First-principles data

According to r2SCAN meta-GGA, Bi2InNbO7 in Imma has a crystallographic density D<sub>x</sub> of 8.09 g cm⁻³, a signed distance to the hull of all other phases (positive above) of 58 meV atom⁻¹ and a cohesive energy E<sub>c</sub> of 4.94 eV/atom.
According to r2SCAN meta-GGA, Tb3NiSi2 in Pnma has a crystallographic density D<sub>x</sub> of 7.46 g cm⁻³, a signed distance to the hull of all other phases (positive above) of -33 meV atom⁻¹ and a DOS(E<sub>F</sub>) of 0.39 per eV per atom.
According to r2SCAN+rVV10, monoclinic Ag<sub>2</sub>CdSnSe<sub>3</sub>S in Pc, monoclinic has a crystallographic density D<sub>x</sub> of 5.57 g cm⁻³, a signed distance to the hull of all other phases (positive above) of 8 meV atom⁻¹ and a cohesive energy E<sub>c</sub> of 3.19 eV/atom.
At the r2SCAN meta-GGA level, hexagonal LiHoGe in P-62m, hexagonal shows a crystallographic density D<sub>x</sub> of 6.78 g cm⁻³, a signed distance to the hull of all other phases (positive above) of -87 meV atom⁻¹ and a DOS(E<sub>F</sub>) of 0.04 per eV per atom.
According to r2SCAN+rVV10, ZnIn2SnO6 in Ibca has a crystallographic density D<sub>x</sub> of 6.90 g cm⁻³, a signed distance to the hull of all other phases (positive above) of 31 meV atom⁻¹ and a cohesive energy E<sub>c</sub> of 4.60 eV/atom.
According to r2SCAN meta-GGA, orthorhombic BaGaBi<sub>2</sub> in Cmcm, orthorhombic has a crystallographic density D<sub>x</sub> of 7.43 g cm⁻³, a signed distance to the hull of all other phases (positive above) of 115 meV atom⁻¹, a cohesive energy E<sub>c</sub> of 2.88 eV/atom and a DOS(E<sub>F</sub>) of 0.59 per eV per atom.
At the r2SCAN meta-GGA level, orthorhombic magnesium germanium nitride in Pna2<sub>1</sub>, orthorhombic shows a crystallographic density D<sub>x</sub> of 4.42 g cm⁻³ and a cohesive energy E<sub>c</sub> of 4.53 eV/atom. Measurements on it find a density of 4.41 g/cm³ (X-ray density, X-ray powder diffraction).
At the r2SCAN+U+rVV10 level, Ti2SnO6 in P-31m shows a crystallographic density D<sub>x</sub> of 5.35 g cm⁻³ and a signed distance to the hull of all other phases (positive above) of 41 meV atom⁻¹.
At the r2SCAN meta-GGA level, orthorhombic GaAlO<sub>3</sub> in Pna2<sub>1</sub>, orthorhombic shows a crystallographic density D<sub>x</sub> of 5.00 g cm⁻³, a signed distance to the hull of all other phases (positive above) of 27 meV atom⁻¹ and a cohesive energy E<sub>c</sub> of 5.66 eV/atom.
According to r2SCAN meta-GGA, antifluorite magnesium plumbide has a crystallographic density D<sub>x</sub> of 5.33 g cm⁻³ and a cohesive energy E<sub>c</sub> of 2.25 eV/atom. As measured, Mg2Pb (Fm-3m) has a density of 5.1 g/cm³ (antifluorite).
At the r2SCAN meta-GGA level, trigonal SrCa<sub>2</sub>P<sub>2</sub> in P-3m1, trigonal shows a crystallographic density D<sub>x</sub> of 2.66 g cm⁻³, a signed distance to the hull of all other phases (positive above) of -41 meV atom⁻¹ and a cohesive energy E<sub>c</sub> of 3.90 eV/atom.
According to r2SCAN+rVV10, monoclinic hafnium trisulfide in P2<sub>1</sub>/m, monoclinic has a crystallographic density D<sub>x</sub> of 5.58 g cm⁻³, a signed distance to the hull of all other phases (positive above) of -39 meV atom⁻¹ and a cohesive energy E<sub>c</sub> of 5.37 eV/atom. Experiment gives HfS3 (P21/m) a density of 5.7 g/cm³.
At the r2SCAN meta-GGA level, ScNiAl in P-62m shows a crystallographic density D<sub>x</sub> of 4.60 g cm⁻³, a signed distance to the hull of all other phases (positive above) of 10 meV atom⁻¹, a cohesive energy E<sub>c</sub> of 4.73 eV/atom and a DOS(E<sub>F</sub>) of 0.78 per eV per atom.
At the r2SCAN meta-GGA level, cubic YRh<sub>3</sub>C in Pm-3m, cubic shows a crystallographic density D<sub>x</sub> of 9.51 g cm⁻³, a signed distance to the hull of all other phases (positive above) of 8 meV atom⁻¹, a cohesive energy E<sub>c</sub> of 6.16 eV/atom and a DOS(E<sub>F</sub>) of 0.09 per eV per atom.
At the GGA-PBEsol level, orthorhombic Ta<sub>4</sub>GaC<sub>2</sub> in Cmcm, orthorhombic shows a crystallographic density D<sub>x</sub> of 14.36 g cm⁻³, a signed distance to the hull of all other phases (positive above) of 64 meV atom⁻¹ and a DOS(E<sub>F</sub>) of 0.38 per eV per atom.
At the r2SCAN meta-GGA level, rhombohedral Mn<sub>4</sub>Co<sub>3</sub> in R-3, rhombohedral shows a crystallographic density D<sub>x</sub> of 7.91 g cm⁻³, a signed distance to the hull of all other phases (positive above) of 48 meV atom⁻¹, a cohesive energy E<sub>c</sub> of 4.01 eV/atom and a DOS(E<sub>F</sub>) of 0.56 per eV per atom.
According to r2SCAN+rVV10, monoclinic rubidium tantalate has a crystallographic density D<sub>x</sub> of 6.36 g cm⁻³, a signed distance to the hull of all other phases (positive above) of 11 meV atom⁻¹ and a cohesive energy E<sub>c</sub> of 6.43 eV/atom.
According to r2SCAN+rVV10, orthorhombic NaBaSn in Imm2, orthorhombic has a crystallographic density D<sub>x</sub> of 4.48 g cm⁻³, a signed distance to the hull of all other phases (positive above) of 33 meV atom⁻¹ and a cohesive energy E<sub>c</sub> of 2.82 eV/atom.
At the r2SCAN meta-GGA level, orthorhombic Al<sub>2</sub>SiO<sub>4</sub>(OH)<sub>2</sub> in Pna2<sub>1</sub>, orthorhombic shows a crystallographic density D<sub>x</sub> of 3.37 g cm⁻³, a signed distance to the hull of all other phases (positive above) of 25 meV atom⁻¹ and a cohesive energy E<sub>c</sub> of 5.67 eV/atom. As measured, Al2SiO4(OH)2 (topaz-OH) has a density of 3.37 g/cm³.
According to r2SCAN+rVV10, orthorhombic ZrTa<sub>2</sub>C<sub>2</sub> in Immm, orthorhombic has a crystallographic density D<sub>x</sub> of 11.44 g cm⁻³, a signed distance to the hull of all other phases (positive above) of 56 meV atom⁻¹, a cohesive energy E<sub>c</sub> of 8.40 eV/atom and a DOS(E<sub>F</sub>) of 0.29 per eV per atom.
According to r2SCAN meta-GGA, cubic MgGa<sub>5</sub>O<sub>8</sub> in F-43m, cubic has a crystallographic density D<sub>x</sub> of 5.58 g cm⁻³, a signed distance to the hull of all other phases (positive above) of 117 meV atom⁻¹, a cohesive energy E<sub>c</sub> of 4.84 eV/atom and a DOS(E<sub>F</sub>) of 0.09 per eV per atom.
At the r2SCAN+rVV10 level, orthorhombic Cu<sub>2</sub>SiTeS<sub>2</sub> in Imm2, orthorhombic shows a crystallographic density D<sub>x</sub> of 4.83 g cm⁻³, a signed distance to the hull of all other phases (positive above) of 27 meV atom⁻¹ and a cohesive energy E<sub>c</sub> of 4.01 eV/atom.
According to r2SCAN+rVV10, orthorhombic SrAg<sub>4</sub>Ga<sub>2</sub> in Cmmm, orthorhombic has a crystallographic density D<sub>x</sub> of 7.75 g cm⁻³, a signed distance to the hull of all other phases (positive above) of 27 meV atom⁻¹, a cohesive energy E<sub>c</sub> of 3.19 eV/atom and a DOS(E<sub>F</sub>) of 0.38 per eV per atom.
According to r2SCAN meta-GGA, orthorhombic MgPd<sub>3</sub> in Imm2, orthorhombic has a crystallographic density D<sub>x</sub> of 9.36 g cm⁻³, a signed distance to the hull of all other phases (positive above) of 46 meV atom⁻¹, a cohesive energy E<sub>c</sub> of 3.93 eV/atom and a DOS(E<sub>F</sub>) of 0.44 per eV per atom.